Computed values

Calculations on Ba3In2TeO9 in Immm, orthorhombic with HSE06 yield a calculated Eg^dir of 1.96 eV, a calculated energy gap including spin-orbit interaction of 1.96 eV and a calculated minimum direct band gap with spin-orbit coupling of 1.96 eV.